According to DFT-r2SCAN, Ni substituting for Au in LaAu2ZnGa (space group I-4m2) (1 in 10) has a density of electronic states g(E) within roughly 0.4 eV on either side of the Fermi level of 0.583 states/eV per atom.